trigonal Mg3TeO5 [P3121, trigonal], without spin polarization by r2SCAN+U+rVV10 → volume per atom 11.4 A^3/atom
trigonal K3Na(SeS)(CO3) [P3, trigonal] by HSE06 → theoretical E_gap 2.96 eV
orthorhombic NbVS4 [Pmma, orthorhombic] by r2SCAN+rVV10 → shear modulus 28 GPa, elastic modulus 71 GPa
triclinic Tl2Sb2SeS3 [P-1, triclinic] by G0W0 with spin-orbit coupling → theoretical E_gap 0.81 eV
monoclinic SrP2Se6 [P21, monoclinic] by r2SCAN → formation enthalpy -0.60 eV atom⁻¹
VMn2Co3B3 [Pmma], (211) surface by r2SCAN → surface energy σ 3.10 J/m²
TaS3 [P21/m] by r2SCAN+rVV10 → formation enthalpy -0.92 eV atom⁻¹
orthorhombic Sr3LaWN5 [Cmcm, orthorhombic] by r2SCAN → formation enthalpy -0.99 eV atom⁻¹
monoclinic VCu3P2 [Cm, monoclinic] by r2SCAN+rVV10 → crystallographic density Dx 6.73 g/cc, decomposition energy (negative if stable) 80 meV atom⁻¹, E_coh 4.36 eV atom⁻¹, electronic DOS g(EF) 0.23 per eV per atom
hexagonal Zn4FeScO7 [P63/mmc, hexagonal] by r2SCAN+U → formation enthalpy -2.12 eV atom⁻¹
Sr2WO4S [P2/c] by r2SCAN → crystallographic density Dx 4.86 g/cc, decomposition energy (negative if stable) 86 meV atom⁻¹, E_coh 5.93 eV atom⁻¹
orthorhombic Zr6SnSi2 [Immm, orthorhombic] by r2SCAN → crystallographic density Dx 6.44 g/cc, decomposition energy (negative if stable) 108 meV atom⁻¹, E_coh 5.84 eV atom⁻¹, electronic DOS g(EF) 0.72 per eV per atom
monoclinic Ga2SnVO4 [P21/m, monoclinic] by r2SCAN+U+rVV10 (remark: the magnetic order is undecided) → maximum atomic magnetic moment μ_max 1.58 Bohr magnetons, μ_0M_s 0.00 T, unsigned degree of spin polarisation at EF 0.00 %, energy of the lowest non-ferromagnetic order relative to the ferromagnetic state -9 meV per magnetic atom
orthorhombic MnCu2 [Pmma, orthorhombic] by r2SCAN → maximum atomic magnetic moment μ_max 3.68 Bohr magnetons, μ_0M_s 0.00 T, unsigned degree of spin polarisation at EF 0.00 %, energy of the lowest non-ferromagnetic order relative to the ferromagnetic state -247 meV per magnetic atom
HgNiSe2 [P-3m1] by r2SCAN+rVV10 → volume per atom 19.9 A^3/atom
ZrNb2Fe5 [R3m] by r2SCAN → formation enthalpy -0.05 eV atom⁻¹
TaV2C2 [Fddd] by r2SCAN → formation enthalpy -0.58 eV atom⁻¹
triclinic Tl2Te3O7 [P-1, triclinic] by r2SCAN+rVV10 → shear modulus 18 GPa, elastic modulus 44 GPa
monoclinic Zn3Fe2GeS8 [Pc, monoclinic], (100) facet by r2SCAN (remark: perhaps lowered by a distortion) → surface energy σ 0.55 J/m²
SrSbS2F [Pnma] by HSE06+D3 → net magnetic moment μ 0.00 μB per atom
Ta2O4(CO3) [P21/c] by r2SCAN+rVV10 → net magnetic moment μ 0.00 μB per atom
KTlBiF6 [P21/c], start: HSE06 by GW (G0W0 from HSE06) → theoretical E_gap 5.02 eV
monoclinic Zn2Au2O3 [C2/m, monoclinic] by r2SCAN → volume per atom 13.4 A^3/atom
CoPd2Te2 [Ibam] by r2SCAN → volume per atom 18.4 A^3/atom
trigonal Li2Mn2Te3 [P-3m1, trigonal] by r2SCAN+rVV10 → formation enthalpy -0.76 eV atom⁻¹
tetragonal MnZrO4 [I41md, tetragonal] by r2SCAN → volume per atom 11.0 A^3/atom
rhombohedral Ti8O13 [R-3, rhombohedral] by r2SCAN+U → maximum atomic magnetic moment μ_max 0.63 Bohr magnetons, μ_0M_s 0.00 T, energy of the lowest non-ferromagnetic order relative to the ferromagnetic state -7 meV per magnetic atom
trigonal Tl2MoSe4 [P31m, trigonal] by r2SCAN → volume per atom 30.1 A^3/atom
monoclinic Mg(VO)2(PO4)2 [C2/m, monoclinic] by r2SCAN+U → compression modulus 116 GPa
Pt2IrO6 [P2/m] by r2SCAN (remark: the magnetic order is undecided) → net magnetic moment μ 0.03 μB per atom
tetragonal Sr2MgIrO6 [I4/m, tetragonal], element: Ir by PBEsol+U+V (U and V by linear response) → highest PBEsol+U+V on-site magnetic moment 1.09 Bohr magnetons
cubic V4SiS8 [F-43m, cubic] by r2SCAN (remark: the magnetic order is undecided) → net magnetic moment μ 0.00 μB per atom